First-principles data

Crystal, System, Functional, Remark, Standard-state reduction potential referenced to SHE [V]
aqueous half-reaction [Sn(HPO4)(OH)4(H2O)]²⁻ + 2 H⁺ + 2 e⁻ ⇌ [Sn(HPO4)(OH)2]²⁻ + 3 H2O, "ligand, in any protonation state: phosphate", ωB97M-V/SMD//B3LYP-D4 with 12 explicit outer waters plus a DLPNO-CCSD(T) correction found without them, the method's mean absolute error on like measurements is 0.09 V, 0.06
aqueous half-reaction [CrO2F2(H2O)] + H2O + 3 H⁺ + 3 e⁻ ⇌ [CrF2(OH)(H2O)3], -, r²SCAN-D4/SMD//B3LYP-D4 with 12 explicit outer waters, the method's mean absolute error on like measurements is 0.30 V, 1.34
aqueous half-reaction [Ir(NH3)(H2O)5]⁴⁺ + e⁻ ⇌ [Ir(NH3)(H2O)5]³⁺, -, r²SCAN-D4/SMD//B3LYP-D4 with 12 explicit outer waters, the method's mean absolute error on like measurements is 0.30 V, 1.26
aqueous half-reaction [FeF3(H2O)3] + e⁻ ⇌ [FeF3(H2O)2]⁻ + H2O, -, r²SCAN-D4/SMD//B3LYP-D4 with no outer waters and a literature proton hydration energy, the same calculation in ωB97M-V/SMD missed its lab check; the method's mean absolute error on like measurements is 0.26 V, -0.65